DFT results

| Compound | Symmetry | Case | Method | Remark | Result | expt. |
|---|---|---|---|---|---|---|
| AuAl₆Si₂ | P-62m, no. 189 | - | GGA-PBEsol | - | volume 16.6 Å³ per atom | - |
| Ti₂SiC | P4/mmm, no. 123 | uniaxial strain ∥ [100]: -1% | MS1 | - | theoretical band gap 0.00 eV | - |
| CaPbHf₂O₆ | Imm2, no. 44 | - | MS-B86bl | - | formation energy -2.84 eV per atom | - |
| MgZr₂Rh | P4mm, no. 99 | - | HSE | - | lowest optical phonon at the zone centre (negative if imaginary) 127.8 cm⁻¹ | - |
| PF₃ | Ama2, no. 40 | external pressure of 2 GPa | HSE06+D3(BJ) | - | theoretical band gap 7.27 eV | - |
| zinc-blende BP | F-43m, no. 216 | uniaxial strain ∥ [001]: -2.4% | r²SCAN | - | density 3.028 g/cm³; mean distance to the nearest neighbour 1.953 Å; shortest distance from B to its first shell of neighbours 1.953 Å; longest distance from B to its first shell of neighbours 1.953 Å; mean transverse strain 0.441 % | unstrained BP (cubic, F-43m): density 2.97 g/cm³ (theoretical density) |
| ScRhNiCd | F-43m | - | HSEsol | - | volume 15.2 Å³ per atom | - |
| BaCuScSe₃ | P2₁/m, no. 11 | - | GGA-PBEsol | - | density 5.552 g/cm³; mean distance to the nearest neighbour 2.651 Å; lattice constant a 8.388 Å; lattice constant b 3.996 Å; lattice constant c 9.031 Å; β of the conventional cell 107.4 ° | - |
| Y₂LuAlO | P4/mmm, no. 123 | external pressure of 15 GPa | r²SCAN | - | lowest optical phonon at the zone centre (negative if imaginary) 134.6 cm⁻¹ | - |
| BaSrCa₂O₄ | Cmmm, no. 65 | - | rigid-ion Morse (force field) | - | elastic Debye temperature 399.1 K | - |
| CsRb2ReO4 | I-4 | +0.8% biaxial strain in the (001) plane | r²SCAN | - | lowest optical phonon at the zone centre (negative if imaginary) 55.65 cm⁻¹; mean electronic relative permittivity 3.047; long-wavelength refractive index (mean over directions) 1.746; birefringence (extraordinary less ordinary index) -0.052 | - |
| Sr₃S₂Te | P-3m1, no. 164 | - | GGA-PBEsol | - | density 4.266 g/cm³; mean distance to the nearest neighbour 3.057 Å; lattice constant a 4.357 Å; lattice constant c 10.76 Å; mean distance from the Sr site to its 6 nearest neighbours 3.092 Å | - |
| Al2PSbO8 | Cmmm | - | r2SCAN+rVV10 | - | volume 9.0 Å³ per atom | - |
| Ta₄NiCo | I422, no. 97 | uniaxial strain ∥ [001]: +1.5% | PBEsol+DMFT | - | largest lasting moment of a d shell in the paramagnet 0.082 μB; largest instantaneous moment of a d shell 1.443 μB; mass enhancement of the quasiparticles 1.056 | - |
| WAl | Pmma, no. 51 | - | RPA@r2SCAN | - | formation energy 0.06 eV per atom | - |
| MgCuIn | F-43m, no. 216 | - | DFT-LDA | - | density of states within about 0.2 eV of the Fermi level 0.383 states/eV per atom; mean Fermi velocity 10.96 10⁵ m/s; shear modulus (Hill average) 28.67 GPa; Young's modulus (Hill average) 75.86 GPa; elastic constant C11 114.6 GPa; elastic constant C12 49.89 GPa | - |
| Na2Li2SnO4 | C2/m | - | TM | doubtful: the cell isn't fully relaxed | formation energy -1.86 eV per atom | - |
| In5PAs4 | I-4m2 | +1.2% biaxial strain in the (001) plane | SevenNet-l3i5+D3(BJ) (machine-learned potential) | - | lowest optical phonon at the zone centre (negative if imaginary) 41.51 cm⁻¹ | - |
| BaScSe₂ | R-3m, no. 166 | - | PET-OMat-S (machine-learned potential) | - | lowest optical phonon at the zone centre (negative if imaginary) 96.18 cm⁻¹ | - |
| Sc₂InAl₂N₅ | R-3m, no. 166 | (0001) in-plane biaxial strain of -2.4% | r²SCAN | - | volume 10.0 Å³ per atom | - |
| Cd2GeSiP4 | I-4 | - | r²SCAN | - | hole mass (harmonic mean over directions) 0.268 m_e | - |
| Hf₂MoAg | P4/mmm, no. 123 | - | PET-MAD-S 1.6 (machine-learned potential) | - | elastic constant C44 60.65 GPa; Poisson's ratio (Hill average) 0.311; longitudinal speed of sound in a polycrystal 3.994 km/s; transverse speed of sound in a polycrystal 2.091 km/s; elastic Debye temperature 260.9 K | - |
| L12 Pt3In | Pm-3m | +1.6% biaxial strain in the (111) plane, other dimensions held | HSE | - | lowest optical phonon at the zone centre (negative if imaginary) 93.17 cm⁻¹ | - |
| Si2SSe3 | Cm | - | r2SCAN+rVV10 | - | formation energy -0.57 eV per atom | - |